DFT results

At the r2SCAN meta-GGA level, Mg<sub>5</sub>S<sub>2</sub>Se<sub>2</sub>Te<sub>2</sub>Zn (P1, triclinic) (remark: without LO-TO splitting) shows a maximum zone-center phonon frequency (no LO-TO splitting) of 337 cm^-1.
According to r2SCAN meta-GGA, Mo<sub>2</sub>P<sub>3</sub> (P-6m2, hexagonal) (+0.75% (0001) biaxial strain) (remark: without LO-TO splitting) has a maximum zone-center phonon frequency (no LO-TO splitting) of 559 cm^-1.
At the PET-OMat-S (machine-learned potential) level, BPd<sub>2</sub> (Pnnm, orthorhombic) (+1% uniaxial deformation along [001]) (remark: without LO-TO splitting) shows a maximum zone-center phonon frequency (no LO-TO splitting) of 558 cm^-1.
At the GGA-PBEsol level, CaMgS<sub>2</sub> (P4/mmm, tetragonal) (remark: without LO-TO splitting) shows a maximum zone-center phonon frequency (no LO-TO splitting) of 321 cm^-1.